Computed values

When rhombohedral CoBi2GeO6 in No. 146 is calculated with PBE, the calculated band-gap energy is 0.00 eV.
We ran PBEsol on monoclinic In3As2Sb in No. 8 (Cm-type order, 44% pairs of dissimilar atoms) and found that its ΔE relative to the Cm ordered structure (50% unlike pairs) is 4.134 meV atom⁻¹.